First-principles data

Y5Bi4P in I4/m, tetragonal was studied in r2SCAN+rVV10, where its interband ε2 at 0.5 eV equals 5.1, its interband ε2 at 0.75 eV equals 3.1, its interband ε2 at 1 eV equals 11, its interband ε2 at 1.25 eV equals 15, its interband ε2 at 1.5 eV equals 13 and its interband ε2 at 2 eV equals 12. Within r2SCAN+rVV10, Ca2AuBi in P4/mmm, tetragonal is found to have an interband ε2 at 3 eV of 6.8 and an interband ε2 at 5 eV of 5.6. Within DFT-r2SCAN, Mg2ZnGa3 in Fmmm, orthorhombic is found to have an interband ε2 at 3 eV of 12 and an interband ε2 at 5 eV of 3.0. Sr2AlSn in P2_1/m, monoclinic was studied in DFT-r2SCAN, where its interband ε2 at 0.5 eV equals 3.4, its interband ε2 at 0.75 eV equals 7.1, its interband ε2 at 1 eV equals 8.5, its interband ε2 at 1.25 eV equals 13, its interband ε2 at 1.5 eV equals 14 and its interband ε2 at 2 eV equals 15. Within DFT-r2SCAN, Mg3Zn2Ga4 in C2/m, monoclinic is found to have an interband ε2 at 0.5 eV of 38, an interband ε2 at 0.75 eV of 49, an interband ε2 at 1 eV of 41, an interband ε2 at 1.25 eV of 36, an interband ε2 at 1.5 eV of 31 and an interband ε2 at 2 eV of 46. Within DFT-r2SCAN, CrRh8 in I4/mmm is found to have an interband ε2 at 0.5 eV of 145, an interband ε2 at 0.75 eV of 95, an interband ε2 at 1 eV of 65, an interband ε2 at 1.25 eV of 55, an interband ε2 at 1.5 eV of 49 and an interband ε2 at 2 eV of 30. Within DFT-r2SCAN, Y4Rh3Cu in P4/mmm, tetragonal is found to have an interband ε2 at 3 eV of 9.9 and an interband ε2 at 5 eV of 9.2. Zr2Ru12Si7 in P-6, hexagonal was studied in DFT-r2SCAN, where its interband ε2 at 0.5 eV equals 95, its interband ε2 at 0.75 eV equals 54, its interband ε2 at 1 eV equals 40, its interband ε2 at 1.25 eV equals 35, its interband ε2 at 1.5 eV equals 31 and its interband ε2 at 2 eV equals 24. Within DFT-r2SCAN, CeCoPH in P4/nmm, tetragonal is found to have an interband ε2 at 3 eV of 8.8 and an interband ε2 at 5 eV of 9.2. Within DFT-r2SCAN, ordered SrIn2Ga1.5Al0.5 in P-4m2, tetragonal is found to have an interband ε2 at 3 eV of 18 and an interband ε2 at 5 eV of 3.9. Mg2RhIn in P4/mmm, tetragonal was studied in DFT-r2SCAN, where its interband ε2 at 3 eV equals 11 and its interband ε2 at 5 eV equals 4.4. Within DFT-r2SCAN, ErNiAl2 in Cmcm, orthorhombic is found to have an interband ε2 at 3 eV of 11 and an interband ε2 at 5 eV of 9.2.